| Compound | Symmetry | Case | Method | Remark | Result |
|---|---|---|---|---|---|
| monoclinic ordered Bi2Te2Se0.5S0.5 | P2/m, monoclinic | - | GFN1-xTB (tight binding) | doubtful: it relaxed to a cell whose proportions differ from the given one's by over 8% | Voigt–Reuss–Hill shear modulus 15.20 GPa; VRH Young's modulus 41.99 GPa; highest zone-center phonon frequency of the computed cell 263.0 cm^-1; Hill-averaged Poisson ratio 0.381 |
| rhombohedral Al4PtSi | R-3m, rhombohedral | - | MACE-MPA-0 (machine-learned potential) | without LO-TO splitting | top zone-centre optical mode 287 cm^-1 |
| orthorhombic SnZrS3Se | Imm2, orthorhombic | neutral Se-site vacancy, 24-atom simulation cell, with respect to the elemental phases | PET-MAD-S 1.6 (machine-learned potential) | - | ΔE_f 1.91 eV |
| tetragonal ordered Mg0.5Hg0.5Se | I-42d, tetragonal | neutral Hg-on-Mg antisite, 32-atom simulation cell, with respect to the elemental phases | r²SCAN | - | ΔE_f 2.45 eV |